First-principles data

r2SCAN gives TaNb₂W₂ (Cmcm, #63) a magnetization M of 0.00 Bohr magnetons per atom.
r2SCAN predicts that Pb3Ga4O12 (P-1) has a magnetization M of 0.00 Bohr magnetons per atom.
HSE06 predicts that InSiSe₃ (P3̄1m, #162) has a magnetization M of 0.00 Bohr magnetons per atom.
r2SCAN predicts that h-YFeO₃ (P6₃/mmc, #194) has a magnetization M of 0.00 Bohr magnetons per atom.
r²SCAN+rVV10 gives ordered Ba₀.₂Sr₀.₈O (R3̄m, #166) a magnetization M of 0.00 Bohr magnetons per atom.
HSE06 gives CuMn2Ti3(PO4)6 (P1) (remark: the magnetic order is undecided) a magnetization M of 0.25 Bohr magnetons per atom.
r2SCAN predicts that Cr₃Te₂S₂ (C2/m, #12) has a magnetization M of 1.43 Bohr magnetons per atom.
r2SCAN predicts that Si2TeSe (R-3m) has a magnetization M of 0.00 Bohr magnetons per atom.
r²SCAN+rVV10 gives Cd3Se2S (Cmc21) a magnetization M of 0.00 Bohr magnetons per atom.
r2SCAN gives Hf₂Ni (I4/mcm, #140) a magnetization M of 0.00 Bohr magnetons per atom.
HSE06+D3 predicts that POClF2 (Pnma) has a magnetization M of 0.00 Bohr magnetons per atom.
r2SCAN predicts that ZnTi₃N₂ (P6₃/mmc, #194) has a magnetization M of 0.00 Bohr magnetons per atom.
r²SCAN+rVV10 gives Ru₂BeGe (Fm3̄m, #225) a magnetization M of 0.00 Bohr magnetons per atom.
r2SCAN predicts that Sc₂GeSe (R3̄m, #166) has a magnetization M of 0.00 Bohr magnetons per atom.
r²SCAN+rVV10 gives Cu₂Ga₂TeS₃ (C2, #5) a magnetization M of 0.00 Bohr magnetons per atom.
r2SCAN gives Y₃NiAlTe₇ (P6₃, #173) a magnetization M of 0.00 Bohr magnetons per atom.
r2SCAN predicts that LiPbCl₃ (R3c, #161) has a magnetization M of 0.00 Bohr magnetons per atom.
r2SCAN predicts that NaAlPH (P6₃mc, #186) has a magnetization M of 0.00 Bohr magnetons per atom.
r2SCAN gives Na4Sr2SiP4 (Cc) a magnetization M of 0.00 Bohr magnetons per atom.
r2SCAN gives MnZr₂Se₄ (C2/m, #12) a magnetization M of 0.00 Bohr magnetons per atom.
r2SCAN gives Ba₂Si₅N₈ (Pmn2₁, #31) a magnetization M of 0.00 Bohr magnetons per atom.
r²SCAN+U predicts that GeV₃O₉ (P4/ncc, #130) has a magnetization M of 0.00 Bohr magnetons per atom.
r2SCAN predicts that Th₂C₂Bi (C2/c, #15) has a magnetization M of 0.00 Bohr magnetons per atom.
r2SCAN predicts that LaHg₃ (P6₃/mmc, #194) has a magnetization M of 0.00 Bohr magnetons per atom.
r2SCAN gives CaZn2N2 (P-3m1) a magnetization M of 0.00 Bohr magnetons per atom.
r²SCAN+rVV10 gives SrCu₂Ga (R3̄m, #166) a magnetization M of 0.00 Bohr magnetons per atom.
r2SCAN predicts that Mg₂InSbN₄ (Pmn2₁, #31) has a magnetization M of 0.00 Bohr magnetons per atom.
optB86b-vdW predicts that Sn₃Se₄ (R3̄m, #166) has a magnetization M of 0.00 Bohr magnetons per atom.
r²SCAN+rVV10 gives PdSbO₄ (Cmmm, #65) a magnetization M of 0.00 Bohr magnetons per atom.
r2SCAN gives clinosafflorite (CoAs₂) a magnetization M of 0.00 Bohr magnetons per atom.
PBEsol gives La₃RuIn (P6₃/mmc, #194) a magnetization M of 0.00 Bohr magnetons per atom.
r2SCAN gives BiSc6Se4 (Cmcm) a magnetization M of 0.00 Bohr magnetons per atom.